Computed values

formula & symmetry & case & theory & mean distance from H to 2 Al neighbours (for the defect's H) [Å] & net spin moment [μB] \\
\hline
theta-Al2O3 & C2/m & interstitial H, charge -1, Cs symmetry & r2SCAN & 1.613 & 0 \\